Crystal; Case; Method; Remark; H-Ga internuclear distance across the new bond in the optimized product structure [Å]
otherwise adsorbate-free GaAs(110) surface; "reaction C(CH3)3* → H* + CH2C(CH3)2(g) (β-hydride elimination; the group's β H atom goes to the Ga atom that bore the alkyl) at two bonded surface atoms (Ga-C(CH3)3 and bare As), surface supercell of 1.35 nm²"; r2SCAN+rVV10; the surface rearranged as it relaxed; 1.55